crystal	space group	functional	lowest optical-branch frequency at the BZ center (negative for an imaginary mode) [1/cm]
AlSb2O4Br	P4/mmm, no. 123	MACE-MPA-0 (machine-learned potential)	-117.4